First-principles data

- cubic Ge1 Pt4 Si3 Ti4 (P-43m): PBEsol harmonic average of the effective mass of holes over crystal directions 0.725 m_0, Voigt–Reuss–Hill shear modulus 71.43 GPa, E_Hill 188.8 GPa, highest zone-center phonon frequency of the computed cell 361.5 cm-1, excess enthalpy over a mechanical mixture of F-43m TiPtGe and F-43m TiPtSi -0.775 meV atom⁻¹, isotropic Poisson ratio (VRH) 0.322
- NiAl (nickel monoaluminide), (001)-oriented slab, approximately 10 Å thick, indexed in the ordered unit cell, with Ge on the outermost Al sites: r2SCAN work function Φ 4.70 eV
- (001)-oriented monoclinic Al1 Co2 Cu1 surface (C2/c), d_slab = 8.3 Å: PBEsol average nearest-neighbor distance 2.408 Å, extent of the slab's atomic coordinates along the surface normal 6.726 Å, minimum atomic pair distance r_min 2.347 Å
- Nb2Mo3, (100) film, about 13 Å thick ({211} on the underlying cubic axes), with Ta for the outermost Mo: WC mean density of states in a window of roughly ±0.2 eV centred on E_F 0.866 states/eV per atom
- (11-20)-oriented rhombohedral Cd1 Hg4 Se1 Te4 surface (R3m), d_slab = 9.1 Å: PBE+D3(BJ) calculated smallest valence-to-conduction band gap at the same k-point 0.725 eV
- (001)-oriented rock-salt scandium bismuthide surface, d_slab = 14.9 Å: MS2 work function Φ 4.15 eV
- rhombohedral As8 Pd3 Pt1 (R-3): r2SCAN enthalpy of formation -0.42 eV per atom
- CdGeBrCl5, sheet: optB88-vdW (remark: doubtful) electron affinity χ 5.16 eV
- trigonal C3 Nb1 Ta1 Ti1 (P3m1): PBE mean density of states in a window of roughly ±0.4 eV centred on E_F 0.329 states/eV per atom
- C15 HfZn2, Ti replacing Hf, substitution level 1/8: r2SCAN mean density of states in a window of roughly ±0.4 eV centred on E_F 0.651 states/eV per atom, spin polarization near E_F 9.14 %, net spin magnetic moment per cell 0.890 μB, largest local spin magnetic moment μ_spin 1.532 μB
- (010)-oriented monoclinic O5 Ta1 V1 surface (P2_1/m), d_slab = 9.3 Å: HSE06 ionization energy 7.39 eV
- hexagonal HfC (hafnium carbide) (P6_3mc), neutral missing Hf atom (site 1 of 2), calculated in a cell of 32 atoms: PBE (remark: doubtful: the moment doesn't fit the electron count, so bands are partly filled on this k-mesh) calculated largest gap near E_F 0.485 eV, calculated occupied-unoccupied gap 0.000 eV